Calculated properties

HSEsol predicts that Sr₈Ca₁₅TiSb₁₆ (space group Cm) has a largest atomic moment of 1.61 μB and a magnetisation of 0.02 T.

hybrid DFT (HSE06) gives SrSiO3 (space group Pm-3m) a computed band gap of 4.7 eV.

DFT (r2SCAN) predicts that Mg3In2S6 (space group P-3m1) has a bulk modulus of 31 GPa.

DFT (r2SCAN) gives ErCu₄Be (space group P6̄m2) (remark: 4f moments left out) a net moment of 0.0 μB per atom.

r2SCAN+rVV10 predicts that ZrRhGe (space group Pnma) has a bulk modulus of 183 GPa.

r2SCAN+U gives Sr₁₂MgCo₅Si₁₂O₄₂ (space group P1) a computed band gap of 3.7 eV.

DFT (r2SCAN) predicts that Co5Pt4 (space group I4/mmm) has a volume of 13 Å³ per atom.

r2SCAN+rVV10 gives Y₂Ni₄GaGe₃ (space group P4̄m2) a volume of 16 Å³ per atom.

DFT (r2SCAN) gives RuSn (space group P2₁3) a shear modulus of 82 GPa and a Young's modulus of 211 GPa.

hybrid DFT (HSE06) predicts that BaCa3Ti4O12 (space group I4mm) has a computed band gap of 3.6 eV.

DFT (r2SCAN) predicts that Nb₃N₂ (space group C2/m) has a density of 8.21 g/cm³, an energy above competing phases of 147 meV/atom, a cohesive energy of 6.78 eV/atom and a states at Fermi level of 0.47 per eV per atom.

DFT (r2SCAN) gives the (010) surface plane of Ho₆CoTe₂ (space group Amm2) a work function of 3.0 eV.